Computed values

Within harmonic transition-state theory on r2SCAN+rVV10//rev-vdW-DF2, the reaction CH3C(O)O* + O* → CH2C(O)O* + OH* on Ir(211) (remark: the same calculation in rev-vdW-DF2 missed its lab check on barriers) is found to have a log10 of the forward rate constant in s⁻¹ at 200 °C, per site at unit coverages of -9.7, a log10 of the forward rate constant in s⁻¹ at 300 °C, per site at unit coverages of -6.0, a log10 of the forward rate constant in s⁻¹ at 400 °C, per site at unit coverages of -3.4 and a lg(k<sub>rev</sub>/s⁻¹) at 300 °C, site-normalised, unit coverages of -0.6. Within harmonic transition-state theory on optB88-vdW//rev-vdW-DF2, the reaction SiN* → N* + Si* on Al-terminated θ-CuAl2(001) (remark: the same calculation in rev-vdW-DF2 missed its lab check on barriers; the saddle has no imaginary mode on a rigid slab) is found to have a 200 °C forward rate constant, log10(k/s⁻¹) of 8.4, a 300 °C forward rate constant, log10(k/s⁻¹) of 9.2, a 400 °C forward rate constant, log10(k/s⁻¹) of 9.8 and a lg(k<sub>rev</sub>/s⁻¹) at 300 °C, site-normalised, unit coverages of 1.5. the reaction HBr* → Br* + H* on Si/Ti-terminated C54-TiSi2(131) (axes a < b < c) was studied in harmonic transition-state theory on optB88-vdW//rev-vdW-DF2 (remark: the same calculation in rev-vdW-DF2 missed its lab check on barriers; the saddle is mainly another motion than the bond's breaking), where its 200 °C forward rate constant, log10(k/s⁻¹) equals 12.9, its 300 °C forward rate constant, log10(k/s⁻¹) equals 12.9, its 400 °C forward rate constant, log10(k/s⁻¹) equals 13.0, its lg(k<sub>rev</sub>/s⁻¹) at 300 °C, site-normalised, unit coverages equals -5.5 and its reactive sticking coefficient at 300 °C (log10) equals -0.2. Within harmonic transition-state theory on RPBE//rev-vdW-DF2, the reaction CH3CCH* → CH3CC* + H* on Mo(321) is found to have a 200 °C forward rate constant, log10(k/s⁻¹) of 4.8, a 300 °C forward rate constant, log10(k/s⁻¹) of 6.3, a 400 °C forward rate constant, log10(k/s⁻¹) of 7.3, a lg(k<sub>rev</sub>/s⁻¹) at 300 °C, site-normalised, unit coverages of 3.5 and a reactive sticking coefficient at 300 °C (log10) of 0.0. Within harmonic transition-state theory on optB88-vdW//rev-vdW-DF2, the *BHN(C(CH<sub>3</sub>)(NCH(CH<sub>3</sub>)<sub>2</sub>))(CH(CH<sub>3</sub>)<sub>2</sub>) → *iPr-amd + *BH step on cobalt (0001) (iPr-amd: N,N'-diisopropylacetamidinate) (remark: the same calculation in rev-vdW-DF2 missed its lab check on barriers) is found to have a 200 °C forward rate constant, log10(k/s⁻¹) of 0.5, a 300 °C forward rate constant, log10(k/s⁻¹) of 2.6, a 400 °C forward rate constant, log10(k/s⁻¹) of 4.2 and a lg(k<sub>rev</sub>/s⁻¹) at 300 °C, site-normalised, unit coverages of 7.8. the reaction cyclo[CH2CH2CH2CH2CH2CH2CHCH]* → cyclo[CH2CH2CH2CHCH2CH2CHCH]* + H* on Rh(211) was studied in harmonic transition-state theory on optB88-vdW//rev-vdW-DF2 (remark: the same calculation in rev-vdW-DF2 missed its lab check on barriers), where its 200 °C forward rate constant, log10(k/s⁻¹) equals 6.4, its 300 °C forward rate constant, log10(k/s⁻¹) equals 7.4, its 400 °C forward rate constant, log10(k/s⁻¹) equals 8.1, its lg(k<sub>rev</sub>/s⁻¹) at 300 °C, site-normalised, unit coverages equals 7.7 and its reactive sticking coefficient at 300 °C (log10) equals 0.0. Within harmonic transition-state theory on RPBE//rev-vdW-DF2, the reaction Mo(N(CH3)2)3(NH2)* → Mo(N(CH3)2)3(NH)* + H* on Mo/N-terminated β-Mo2N(001) is found to have a 200 °C forward rate constant, log10(k/s⁻¹) of 4.9, a 300 °C forward rate constant, log10(k/s⁻¹) of 6.3, a 400 °C forward rate constant, log10(k/s⁻¹) of 7.3 and a lg(k<sub>rev</sub>/s⁻¹) at 300 °C, site-normalised, unit coverages of 0.7. Within harmonic transition-state theory on RPBE//rev-vdW-DF2, the reaction Ti(N(CH3)2)3(Cp)* + H* → Ti(N(CH3)2)3* + CpH* on Al-terminated γ-TiAl(110) (remark: may include the slab's own magnetism; the program warned about an electronic state; only an estimate, as no saddle converged) is found to have a log10 of the forward rate constant in s⁻¹ at 200 °C, per site at unit coverages of -11.0, a log10 of the forward rate constant in s⁻¹ at 300 °C, per site at unit coverages of -6.7, a log10 of the forward rate constant in s⁻¹ at 400 °C, per site at unit coverages of -3.7 and a lg(k<sub>rev</sub>/s⁻¹) at 300 °C, site-normalised, unit coverages of -8.5. Within harmonic transition-state theory on optB88-vdW//rev-vdW-DF2, the reaction C<sub>2</sub>H<sub>4</sub>* + O* → CH<sub>2</sub>CH* + OH* on the Ni(111) surface (remark: the same calculation in rev-vdW-DF2 missed its lab check on barriers) is found to have a log10 of the forward rate constant in s⁻¹ at 200 °C, per site at unit coverages of 0.5, a log10 of the forward rate constant in s⁻¹ at 300 °C, per site at unit coverages of 2.7, a log10 of the forward rate constant in s⁻¹ at 400 °C, per site at unit coverages of 4.2 and a lg(k<sub>rev</sub>/s⁻¹) at 300 °C, site-normalised, unit coverages of 4.7. Within harmonic transition-state theory on RPBE//rev-vdW-DF2, the reaction Ti(N(CH3)2)2* → Ti(CH3NCH2)(N(CH3)2)* + H* on N/Ti-terminated TiN(100) (remark: the barrier may be too low, as DFT didn't follow the whole path) is found to have a 200 °C forward rate constant, log10(k/s⁻¹) of 8.2, a 300 °C forward rate constant, log10(k/s⁻¹) of 9.0, a 400 °C forward rate constant, log10(k/s⁻¹) of 9.7 and a lg(k<sub>rev</sub>/s⁻¹) at 300 °C, site-normalised, unit coverages of 13.1. decomposition of adsorbed CH<sub>2</sub>C to adsorbed CH<sub>2</sub> and adsorbed atomic carbon on the Cu(111) surface was studied in harmonic transition-state theory on rev-vdW-DF2 (remark: this method missed its lab check on barriers), where its 200 °C forward rate constant, log10(k/s⁻¹) equals -14.5, its 300 °C forward rate constant, log10(k/s⁻¹) equals -9.8, its 400 °C forward rate constant, log10(k/s⁻¹) equals -6.5 and its lg(k<sub>rev</sub>/s⁻¹) at 300 °C, site-normalised, unit coverages equals 10.6. the reaction TiF<sub>2</sub>* + H* → TiF* + HF* on Al-terminated Al<sub>3</sub>Ti(110) was studied in harmonic transition-state theory on optB88-vdW//rev-vdW-DF2 (remark: the same calculation in rev-vdW-DF2 missed its lab check on barriers; the saddle is only one stage's, and another may be higher; DFT didn't follow the whole path), where its log10 of the forward rate constant in s⁻¹ at 200 °C, per site at unit coverages equals -10.7, its log10 of the forward rate constant in s⁻¹ at 300 °C, per site at unit coverages equals -6.3, its log10 of the forward rate constant in s⁻¹ at 400 °C, per site at unit coverages equals -3.2 and its lg(k<sub>rev</sub>/s⁻¹) at 300 °C, site-normalised, unit coverages equals 10.4. the reaction Ru(C6H6)(chd)* + O* → Ru(cyclo[CH2CHCHCHCHCH])(C6H6)* + OH* on Ru(10-15) (chd: 1,3-cyclohexadiene) was studied in harmonic transition-state theory on rev-vdW-DF2 (remark: this method missed its lab check on barriers), where its log10 of the forward rate constant in s⁻¹ at 200 °C, per site at unit coverages equals -7.8, its log10 of the forward rate constant in s⁻¹ at 300 °C, per site at unit coverages equals -4.2, its log10 of the forward rate constant in s⁻¹ at 400 °C, per site at unit coverages equals -1.6 and its lg(k<sub>rev</sub>/s⁻¹) at 300 °C, site-normalised, unit coverages equals -18.6. SiClN(CH<sub>3</sub>)<sub>2</sub>* → N(CH<sub>3</sub>)<sub>2</sub>* + SiCl* on Si-terminated CoSi<sub>2</sub>(111) was studied in harmonic transition-state theory on rev-vdW-DF2 (remark: this method missed its lab check on barriers), where its 200 °C forward rate constant, log10(k/s⁻¹) equals 7.9, its 300 °C forward rate constant, log10(k/s⁻¹) equals 8.8, its 400 °C forward rate constant, log10(k/s⁻¹) equals 9.4 and its lg(k<sub>rev</sub>/s⁻¹) at 300 °C, site-normalised, unit coverages equals 9.8. Within harmonic transition-state theory on optB88-vdW//rev-vdW-DF2, loss of one I atom from adsorbed SiHI<sub>3</sub> to the surface, forming SiHI<sub>2</sub>* and I*, on Si-terminated Mo<sub>3</sub>Si(110) (remark: the same calculation in rev-vdW-DF2 missed its lab check on barriers; it probably has a faster way to split) is found to have a 200 °C forward rate constant, log10(k/s⁻¹) of 9.1, a 300 °C forward rate constant, log10(k/s⁻¹) of 9.7, a 400 °C forward rate constant, log10(k/s⁻¹) of 10.1, a lg(k<sub>rev</sub>/s⁻¹) at 300 °C, site-normalised, unit coverages of 5.7 and a reactive sticking coefficient at 300 °C (log10) of 0.0. Within harmonic transition-state theory on optB88-vdW//rev-vdW-DF2, the reaction NbI* + H* → Nb* + HI* on Si-terminated NbSi<sub>2</sub>(10-12) (remark: the same calculation in rev-vdW-DF2 missed its lab check on barriers) is found to have a log10 of the forward rate constant in s⁻¹ at 200 °C, per site at unit coverages of -13.2, a log10 of the forward rate constant in s⁻¹ at 300 °C, per site at unit coverages of -8.5 and a log10 of the forward rate constant in s⁻¹ at 400 °C, per site at unit coverages of -5.2.